Calculated properties

subsurface O migration toward the (10-11) surface of Ru, 15.1 at./nm² of adsorbed O (10 per simulation cell), weakest-bound atom migrating from the deeper (2.15–4.3 Å) to the shallower (≤ 2.15 Å) subsurface region, most stable site in each, others as surface spectators by RPBE on rescaled rev-vdW-DF2 geometries (remark: not checked against measurements) -> overall barrier (without zero-point energy) 1.03 eV
amorphous indium-gallium oxide (1:5 In:Ga), O atom (neighbours Ga at 1.90 Å (which has 4 O), Ga at 1.91 Å (4 O), In at 2.12 Å (5 O); 2.14 Å from the defect) at an O vacancy holding one H (charge +1; as H on metal; the missing O was bonded to 1 In and 2 Ga; nearest metals Ga at 1.7 Å, Ga at 1.8 Å, In at 2.6 Å, Ga at 3.3 Å and In at 3.7 Å) by HSE06 on r2SCAN geometries (remark: such values missed their lab check; a learned potential made the glass) -> quadrupole coupling C_Q of ¹⁷O 7.02 MHz, field-gradient asymmetry η 0.29
clean Ni(111) single-crystal surface, ordered monolayer of the phosphonic acid C6H7O3P (R-PO(OH)2 → RPO3H* + ½ H2, R = phenyl), 1-molecule cell, 3.21 molecules/nm² by r2SCAN+rVV10 on rev-vdW-DF2 geometries (remark: this kind of calculation missed its lab check; such changes were mostly too negative) -> change in work function on coating -1.58 eV
wurtzite GaN (P63mc), Fe on Ga's site next to P on N's site, charge +1, spin 2, about C3v symmetry, nucleus: Ga with 4 N at 1.96 Å, 5.58 Å from the atom with the most spin by PBEsol on HSE06 geometries (remark: may be spin-contaminated; the isotropic part lacks core polarization) -> isotropic ⁶⁹Ga hyperfine coupling a -1.79 MHz, axial ⁶⁹Ga hyperfine coupling b (A∥ = a + 2b) 0.07 MHz